Task: estimate the DFT-HSE06 result for trigonal LaSnBO5 [P31, #144].
Answer: net moment 0.00 μB/atom

Task: estimate the DFT-r2SCAN result for Ag4CdIn [F-43m].
Answer: net moment 0.00 μB/atom